{"compound": "orthorhombic TiSi2", "space_group": "Fddd, no. 70", "system": "Mo at the Si position, axes labelled so that c > b > a", "method": "LAK + defect scattering theory", "remark": "not checked against measurements", "orientationally averaged specific residual resistivity (dilute limit) [μΩ cm per at.%]": 28.2}
{"compound": "cubic RuAl", "space_group": "Pm-3m, no. 221", "system": "Ni at the Al position", "method": "r2SCAN + defect scattering theory", "remark": "not checked against measurements", "Δρ0/c in the dilute limit [μΩ cm per at.%]": 6.95}
{"compound": "cubic NiAl", "space_group": "Pm-3m, no. 221", "system": "Ti at the Al position", "method": "r2SCAN + defect scattering theory", "remark": "not checked against measurements", "Δρ0/c in the dilute limit [μΩ cm per at.%]": 6.19}
{"compound": "tetragonal Al3Zr", "space_group": "I4/mmm, no. 139", "system": "Ru at the Al position, Al site, Wyckoff position 4d, Al3Zr-type (D0_23)", "method": "LAK + defect scattering theory", "remark": "not checked against measurements", "orientationally averaged specific residual resistivity (dilute limit) [μΩ cm per at.%]": 62.7}
{"compound": "cubic CoSi", "space_group": "P213, no. 198", "system": "W at the Co position", "method": "RPBE + defect scattering theory", "remark": "not checked against measurements; only the initial slope, as a whole at.% may add far less", "Δρ0/c in the dilute limit [μΩ cm per at.%]": 691}
{"compound": "cubic RuSi", "space_group": "Pm-3m, no. 221", "system": "carbon displaced off-center from the silicon lattice site", "method": "PBEsol + defect scattering theory", "remark": "not checked against measurements", "Δρ0/c in the dilute limit [μΩ cm per at.%]": 8.79}
{"compound": "tetragonal CuAl2", "space_group": "I4/mcm, no. 140", "system": "zirconium displaced off-center from the aluminum lattice site", "method": "PBEsol + defect scattering theory", "remark": "not checked against measurements; a host atom left its site as it relaxed", "orientationally averaged specific residual resistivity (dilute limit) [μΩ cm per at.%]": 11.7}
{"compound": "cubic Ni3Si", "space_group": "Pm-3m, no. 221", "system": "Ni-on-Si antisite defect", "method": "PBEsol + defect scattering theory", "remark": "not checked against measurements; it's magnetic in only some functionals", "Δρ0/c in the dilute limit [μΩ cm per at.%]": 69.8}
{"compound": "cubic Nb3Al", "space_group": "Pm-3n, no. 223", "system": "Cl at the Al position", "method": "LAK + defect scattering theory", "remark": "not checked against measurements; the lattice has imaginary phonons in one or more functionals; may not be converged with the cell's size; may depend on the cell's size", "Δρ0/c in the dilute limit [μΩ cm per at.%]": 56.7}
{"compound": "cubic Al2Ca", "space_group": "Fd-3m, no. 227", "system": "carbon displaced off-center from the aluminum lattice site", "method": "PBEsol + defect scattering theory", "remark": "not checked against measurements", "Δρ0/c in the dilute limit [μΩ cm per at.%]": 16.1}
{"compound": "monoclinic CuAl", "space_group": "C2/m, no. 12", "system": "Co at the Cu position, 2a sublattice of Cu, cell setting with β = 125°", "method": "r2SCAN + defect scattering theory", "remark": "not checked against measurements", "orientationally averaged specific residual resistivity (dilute limit) [μΩ cm per at.%]": 5.12, "dρ_0,a/dc (c → 0) [μΩ cm per at.%]": 7.73, "dρ_0,b/dc (c → 0) [μΩ cm per at.%]": 3.33, "c-axis residual resistivity per atomic percent in the dilute limit [μΩ cm per at.%]": 4.88}
{"compound": "cubic Al", "space_group": "Fm-3m, no. 225", "system": "O interstitial", "method": "RPBE + defect scattering theory", "Δρ0/c in the dilute limit [μΩ cm per at.%]": 2.99}
{"compound": "ZrSi2", "space_group": "Cmcm", "system": "Ni on Si's site, the 4c Si site whose nearest neighbor is Si at 2.60 Å", "method": "r2SCAN + defect scattering theory", "remark": "not checked against measurements; may not be converged with the cell's size", "orientationally averaged specific residual resistivity (dilute limit) [μΩ cm per at.%]": 34.2, "dρ_0,a/dc (c → 0) [μΩ cm per at.%]": 18.5, "dρ_0,b/dc (c → 0) [μΩ cm per at.%]": 71.1, "c-axis residual resistivity per atomic percent in the dilute limit [μΩ cm per at.%]": 12.9}
{"compound": "cubic Al3Sc", "space_group": "Pm-3m, no. 221", "system": "Ga at the Al position", "method": "LAK + defect scattering theory", "remark": "not checked against measurements", "Δρ0/c in the dilute limit [μΩ cm per at.%]": 0.221}
{"compound": "cubic Cu", "space_group": "Fm-3m, no. 225", "system": "substitutional Ti dopant", "method": "RPBE + defect scattering theory", "Δρ0/c in the dilute limit [μΩ cm per at.%]": 11.6}
{"compound": "AuAl2", "space_group": "Fm-3m", "system": "Cl on Al's site", "method": "RPBE + defect scattering theory", "remark": "not checked against measurements; spin-orbit coupling would change it", "Δρ0/c in the dilute limit [μΩ cm per at.%]": 15.9}